DFT results

trigonal NaSrAlH2F4 (P3, trigonal)
functional: r²SCAN+rVV10
shear modulus: 21 GPa
elastic modulus (E): 53 GPa

hexagonal Mg2Os3Si (P6_3/mmc, hexagonal)
functional: DFT-r2SCAN
net magnetization: 0.00 μB per atom